{"compound": "adsorbate-free Ge(100) with buckled Ge-Ge dimers in a p(2×2) arrangement", "system": "C atom (bonded to 3 H and C; one of 3 alike) of intact adsorbed GaEt3, 0.78 nm⁻² coverage", "method": "PBEsol ΔSCF on r²SCAN+rVV10 geometries", "remark": "its lab check passed, but had no case like this; at best metastable, as a reacted form is lower", "EB(C 1s) (adsorbate-free surface E_vac = 0, calibrated to one experimental line) [eV]": 288.88}
{"compound": "Si0.5Ge0.5(100)-(2×1):Cl with one Cl per dimer atom", "system": "C atom (in C4H10AlO; bonded to H, O and 2 C) of reacted AlMe2(OiPr) (split into C4H10AlClO (with Cl from the slab, with no bond to the surface) and CH3 (on Ge)), 0.82 nm⁻² coverage", "method": "r²SCAN ΔSCF on r²SCAN+rVV10 geometries", "remark": "its lab check passed, but had no case like this; one random arrangement of the alloy; other products may be lower", "EB(C 1s) (adsorbate-free surface E_vac = 0, calibrated to one experimental line) [eV]": 291.22}
{"compound": "hydroxyl-covered hexagonal La2O3(0001) bearing 10.0 OH groups per square nanometer", "system": "C atom (in C6H17N2OZr; bonded to 3 H and N; one of 2 alike) of the adsorbed product of the step O-Zr(NEtMe)3* + H2O → O-Zr(NEtMe)2(OH)* + HNEtMe (earlier: Zr(NEtMe)4 binds at O-H and loses NEtMe as HNEtMe), 0.83 nm⁻² coverage", "method": "HSE06 ΔSCF on r²SCAN+rVV10 geometries", "remark": "its lab check passed, but had no case like this; one of several forms of this termination; the surface is metastable, as it has a lower form; the product may have lower forms; a little less sure, as it converged slowly", "EB(C 1s) (adsorbate-free surface E_vac = 0, calibrated to one experimental line) [eV]": 289.28}
{"compound": "NH2/NH-terminated β-Si3N4(0001) with 6.0 NH2 nm⁻² and 6.0 NH nm⁻²", "system": "C atom (in C4H12N2Si; bonded to 3 H and N; one of 4 alike) of the adsorbed product of the step N-SiH(NMe2)2* + H → N-Si(NMe2)2* + H2 (earlier: SiH(NMe2)3 binds at N-H and loses NMe2 as HNMe2), 0.67 nm⁻² coverage", "method": "PBEsol ΔSCF on r²SCAN+rVV10 geometries", "remark": "its lab check passed, but had no case like this; the product may have lower forms", "EB(C 1s) (adsorbate-free surface E_vac = 0, calibrated to one experimental line) [eV]": 289.92}
{"compound": "hydroxylated (-111) face of monoclinic-phase HfO2 bearing 2.3 terminal and 2.3 bridging OH groups per square nanometer", "system": "C atom (in C8H18HfO2; bonded to O and 3 C; one of 2 alike) of the adsorbed product of the step O-H* + O-Hf(OtBu)3* → (O)2Hf(OtBu)2* + tBuOH (earlier: Hf(OtBu)4 binds at O-H and loses OtBu as tBuOH), 0.76 nm⁻² coverage", "method": "r²SCAN ΔSCF on r²SCAN+rVV10 geometries", "remark": "its lab check passed, but had no case like this; the product may have lower forms", "EB(C 1s) (adsorbate-free surface E_vac = 0, calibrated to one experimental line) [eV]": 291.35}
{"compound": "hydroxylated m-ZrO2(-111) at a bridging OH coverage of 4.5 nm⁻²", "system": "C atom (bonded to 2 H, O and C; one of 3 alike) of intact adsorbed (3-aminopropyl)triethoxysilane, 0.75 nm⁻² coverage", "method": "HSE06 ΔSCF on r²SCAN+rVV10 geometries", "remark": "its lab check passed, but had no case like this; a bond of the surface opens", "EB(C 1s) (adsorbate-free surface E_vac = 0, calibrated to one experimental line) [eV]": 291.72}
{"compound": "pristine Ru(0001)", "system": "C atom (in C7H9Ru; bonded to 3 H and C) of the adsorbed product of the step Ru(EtCp)2 → Ru(EtCp)* + EtCp*, 0.99 nm⁻² coverage", "method": "RPBE ΔSCF on r²SCAN+rVV10 geometries", "remark": "its lab check passed, but had no case like this; the product may have lower forms", "BE(C 1s) relative to the Fermi edge with single-line experimental calibration [eV]": 284.82}
{"compound": "pristine InP(110)", "system": "C atom (bonded to H and 2 O) of intact adsorbed HCOOH, 0.68 nm⁻² coverage", "method": "r²SCAN ΔSCF on r²SCAN+rVV10 geometries", "remark": "its lab check passed, but had no case like this; less sure, as electrons probably drifted into a level that the hole pulls down", "EB(C 1s) (adsorbate-free surface E_vac = 0, calibrated to one experimental line) [eV]": 293.54}
{"compound": "amorphous Al2O3 bearing 7.2 OH groups per square nanometer", "system": "C atom (bonded to H, 2 C and Zr; one of 5 alike) of intact adsorbed ZrCp(NMe2)3, 0.45 nm⁻² coverage", "method": "PBEsol ΔSCF on r²SCAN+rVV10 geometries", "remark": "its lab check passed, but had no case like this; one small patch, and a learned potential made the glass; the surface is metastable, as it has a lower form; at best metastable, as a reacted form is lower; a bond of the surface opens", "EB(C 1s) (adsorbate-free surface E_vac = 0, calibrated to one experimental line) [eV]": 290.29}
{"compound": "pristine GaN(10-10)", "system": "C atom (bonded to 3 H and In; C-In 2.24 Å; one of 2 alike) of intact adsorbed InMe3, 1.01 nm⁻² coverage", "method": "PBEsol ΔSCF on r²SCAN+rVV10 geometries", "remark": "its lab check passed, but had no case like this; at best metastable, as a reacted form is lower", "EB(C 1s) (adsorbate-free surface E_vac = 0, calibrated to one experimental line) [eV]": 288.26}
{"compound": "pristine C54 TiSi2(001)", "system": "C atom (in C2H6ClSi; bonded to 3 H and Si; one of 2 alike) of reacted SiMe2Cl2 (split into C2H6ClSi (on Si and Ti) and Cl (on Ti)), 0.64 nm⁻² coverage", "method": "r²SCAN ΔSCF on r²SCAN+rVV10 geometries", "remark": "its lab check passed, but had no case like this; the thin slab distorts; the surface is metastable, as it has a lower form; other products may be lower", "BE(C 1s) relative to the Fermi edge with single-line experimental calibration [eV]": 284.65}
{"compound": "pristine Cu(111)", "system": "C atom (in a molecule with no bond to the surface; bonded to 2 H, C and Si) of intact adsorbed Si(nPr)Cl3, 1.14 nm⁻² coverage", "method": "r²SCAN ΔSCF on r²SCAN+rVV10 geometries", "remark": "its lab check passed, but had no case like this; at best metastable, as a reacted form is lower", "BE(C 1s) relative to the Fermi edge with single-line experimental calibration [eV]": 284.58}
{"compound": "pristine AlN(10-10)", "system": "C atom (bonded to O and 2 C, and to N of the surface) of intact adsorbed hexafluoroacetylacetone (enol), 1.08 nm⁻² coverage", "method": "PBEsol ΔSCF on r²SCAN+rVV10 geometries", "remark": "its lab check passed, but had no case like this; at best metastable, as a reacted form is lower", "EB(C 1s) (adsorbate-free surface E_vac = 0, calibrated to one experimental line) [eV]": 293.28}
{"compound": "amorphous SiO2 with surface densities of 2.1 OSi(CH3)3 and 2.1 OH per nm²", "system": "C atom (in C5H9N2, which has no bond to the surface; bonded to 3 H and N; C-N 1.46 Å) of reacted 1,3-dimethylimidazol-2-ylidene (turned into C5H9N2 (with H from the slab, with no bond to the surface)), 0.69 nm⁻² coverage", "method": "HSE06 ΔSCF on r²SCAN+rVV10 geometries", "remark": "its lab check passed, but had no case like this; one small patch, and a learned potential made the glass; the surface is metastable, as it has a lower form; other products may be lower", "EB(C 1s) (adsorbate-free surface E_vac = 0, calibrated to one experimental line) [eV]": 291.80}
{"compound": "amorphous Ta2O5 with 4.7 OH per nm²", "system": "C atom (bonded to H and 2 C; one of 3 alike) of intact adsorbed pyridine, coverage 0.79 per nm²", "method": "PBEsol ΔSCF on r²SCAN+rVV10 geometries", "remark": "its lab check passed, but had no case like this; one small patch, and a learned potential made the glass; the surface is metastable, as it has a lower form", "EB(C 1s) (adsorbate-free surface E_vac = 0, calibrated to one experimental line) [eV]": 290.02}
{"compound": "hydrogen-passivated Si(100)-2×1 surface with a single H on every dimer atom", "system": "C atom (in C9H17N2Zr; bonded to H, 2 C and Zr; one of 5 alike) of the adsorbed product of the step Si-H* + ZrCp(NMe2)3 → Si-Zr(C5H5)(NMe2)2* + HNMe2, 0.85 nm⁻² coverage", "method": "r²SCAN ΔSCF on r²SCAN+rVV10 geometries", "remark": "its lab check passed, but had no case like this; the product may have lower forms", "EB(C 1s) (adsorbate-free surface E_vac = 0, calibrated to one experimental line) [eV]": 289.70}
{"compound": "bare Mo(110)", "system": "C atom (bonded to 3 H and Al) of intact adsorbed AlHMe2, coverage 0.89 per nm²", "method": "PBEsol ΔSCF on r²SCAN+rVV10 geometries", "remark": "its lab check passed, but had no case like this; partly dissociated, with a bond stretched by over 18%; at best metastable, as a reacted form is lower", "BE(C 1s) relative to the Fermi edge with single-line experimental calibration [eV]": 283.57}
{"compound": "(001)-oriented anatase TiO2 after surface hydroxylation (4.7 × 10¹⁴ terminal OH groups/cm²)", "system": "C atom (in C6H16N, which has no bond to the surface; bonded to 3 H and C; one of 3 alike) of reacted NEt3 (turned into C6H16N (with H from the slab, with no bond to the surface)), 0.78 nm⁻² coverage", "method": "PBEsol ΔSCF on r²SCAN+rVV10 geometries", "remark": "the real surface's full reconstruction is left out; other products may be lower", "EB(C 1s) (adsorbate-free surface E_vac = 0, calibrated to one experimental line) [eV]": 291.19}
{"compound": "pristine Ti(0001)", "system": "C atom (in C6H5CoO; bonded to H, 2 C and Co, and to Ti of the surface) of the adsorbed product of the step CoCp(CO)2 → Co(C5H5)(CO)* + CO*, 0.84 nm⁻² coverage", "method": "PBEsol ΔSCF on r²SCAN+rVV10 geometries", "remark": "its lab check passed, but had no case like this; the product may have lower forms", "BE(C 1s) relative to the Fermi edge with single-line experimental calibration [eV]": 284.93}
{"compound": "clean (010) surface of β-Ga2O3", "system": "C atom (in C2H6Al; bonded to 3 H and Al, and to Ga of the surface) of reacted AlMe3 (split into C2H6Al (on Ga and O) and CH3 (on Ga)), 0.73 nm⁻² coverage", "method": "HSE06 ΔSCF on r²SCAN+rVV10 geometries", "remark": "its lab check passed, but had no case like this; the surface is metastable, as it has a lower form; other products may be lower", "EB(C 1s) (adsorbate-free surface E_vac = 0, calibrated to one experimental line) [eV]": 290.67}
{"compound": "pristine Al(111)", "system": "C atom (bonded to 2 H and C, and to Al of the surface; one of 2 alike) of intact adsorbed C2H4, 0.91 nm⁻² coverage", "method": "r²SCAN ΔSCF on r²SCAN+rVV10 geometries", "remark": "its lab check passed, but had no case like this", "BE(C 1s) relative to the Fermi edge with single-line experimental calibration [eV]": 283.01}
{"compound": "pristine Rh(111)", "system": "C atom (in CO; bonded to O, and to 3 Rh of the surface; one of 2 alike) of the adsorbed product of the step Co(C5H5)(CO)* → Co(C5H5)* + CO* (earlier: CoCp(CO)2 dissociates at its bond to CO), 1.01 nm⁻² coverage", "method": "PBEsol ΔSCF on r²SCAN+rVV10 geometries", "remark": "its lab check passed, but had no case like this; may be in another magnetic state; the product may have lower forms", "BE(C 1s) relative to the Fermi edge with single-line experimental calibration [eV]": 285.42}
{"compound": "bare TiN(100)", "system": "C atom (in C6H5CoO; bonded to O and Co, and to Ti of the surface) of the adsorbed product of the step CoCp(CO)2 → Co(C5H5)(CO)* + CO*, coverage 0.86 per nm²", "method": "RPBE ΔSCF on r²SCAN+rVV10 geometries", "remark": "its lab check passed, but had no case like this; the product may have lower forms", "BE(C 1s) relative to the Fermi edge with single-line experimental calibration [eV]": 285.33}
{"compound": "pristine Pt(111)", "system": "C atom (in C2H5; bonded to 2 H and C, and to Pt of the surface; one of 2 alike) of reacted AlEt3 (split into C2H5Al (on Pt) and 2 × C2H5 (on Pt)), 0.94 nm⁻² coverage", "method": "PBEsol ΔSCF on r²SCAN+rVV10 geometries", "remark": "its lab check passed, but had no case like this; other products may be lower", "BE(C 1s) relative to the Fermi edge with single-line experimental calibration [eV]": 283.35}
{"compound": "fluorinated bixbyite In2O3(111) surface (3.4 bridging F/nm²)", "system": "C atom (in C3H9Si; bonded to 3 H and Si; one of 3 alike) of reacted SiMe3Cl (split into C3H9FSi (with F from the slab, with no bond to the surface) and Cl (on In)), 0.56 nm⁻² coverage", "method": "PBEsol ΔSCF on r²SCAN+rVV10 geometries", "remark": "its lab check passed, but had no case like this; other products may be lower", "EB(C 1s) (adsorbate-free surface E_vac = 0, calibrated to one experimental line) [eV]": 289.82}